Calculated properties

When Ba₂SnTiO₆ in P4/mmm (lattice fixed to that of Pb₂SnTiO₆) is calculated with DFT-PBE, the calculated direct gap E_g,dir is 2.960 eV. We ran r2SCAN+rVV10 on GeSi₂N₄ in Pm (under biaxial strain of -1.2% in the (100) plane) and found that its calculated direct gap E_g,dir is 4.532 eV. We ran DFT-PBEsol on La₂LuAl₃O₉ in Cmmm (under 7.5 GPa pressure) and found that its calculated direct gap E_g,dir is 3.538 eV. When ScGe₂SbTe₅ in P3m1 (under 2 GPa pressure) is calculated with DFT (LDA), the calculated direct gap E_g,dir is 0.302 eV. When ordered Sn₀.₅Si₀.₅O₂ in Cmmm (+1% [001] uniaxial strain, lateral dimensions fixed) is calculated with DFT-PBEsol, the calculated direct gap E_g,dir is 2.015 eV. When Ba₂ZrPbO₆ in P4/mmm (under 2.5 GPa pressure) is calculated with DFT-HSE06, the calculated direct gap E_g,dir is 2.284 eV. When SnSi₂O₆ in C222 (lattice fixed to that of GeSi₂O₆) is calculated with PBE0@PBE, the calculated direct gap E_g,dir is 5.981 eV. We ran HSE06@PBE on ordered Hf₀.₅Zr₀.₅O₂ in Cmmm (+0.8% [001] uniaxial strain) and found that its calculated direct gap E_g,dir is 5.657 eV. When Cs₂SnI₆ in Fm3̄m (+2% [111] uniaxial strain) is calculated with HSE06@PBE, the calculated direct gap E_g,dir is 0.992 eV. We ran PBE0@PBE on ordered Ga₀.₅Al₀.₅N in Pmn2₁ and found that its calculated direct gap E_g,dir is 4.951 eV. When half-Heusler TiNiSi is calculated with DFT-r2SCAN, the calculated direct gap E_g,dir is 1.578 eV. We ran DFT-PBEsol on ordered Ba₀.₇₅Sr₀.₂₅SnO₃ in Pmm2 (+1.2% [100] uniaxial strain) and found that its calculated direct gap E_g,dir is 1.224 eV. We ran DFT (LDA) on Li₂SO₃ in Cc and found that its calculated direct gap E_g,dir is 4.840 eV. When Mo4S4Se3Te in Pm is calculated with HSE06@PBE, the calculated direct gap E_g,dir is 1.592 eV. When TaNb3N4 in Pmm2 is calculated with DFT-r2SCAN, the calculated direct gap E_g,dir is 0.825 eV. When Sr₂ZrPbO₆ in P4/mmm is calculated with r2SCAN+rVV10, the calculated direct gap E_g,dir is 1.753 eV.